Calculated properties

crystal  symmetry  case  theory  remark  result
monoclinic Ba1 Cr1 F7 Mg1  P2₁/c  temperature: 300  Boltzmann equation in PET-OMat, on a structure that the potential relaxed and DFT didn't  without scattering by spins  lattice thermal conductivity along the b axis at 300 K from the Boltzmann transport equation with a machine-learning potential 1.37 W/m-K; lattice thermal conductivity along the c axis at 300 K (BTE, MLIP) 1.67 W/m-K
monoclinic Mn1 Ni1 Si2  P2₁  -  r²SCAN  -  bulk modulus K 185 GPa
monoclinic F2 Fe1 O4 P1 Sr1  P2₁/c  -  r2SCAN+U  -  shear modulus of elasticity 43 GPa; E 113 GPa
monoclinic As1 Bi1 Mo1 O6  C2  -  Meep, on r2SCAN with the gap of HSE06  -  extinction ratio of the wire-grid polarizer at 248 nm 12.3 dB; transmittance of the wire-grid polarizer at 248 nm 65 %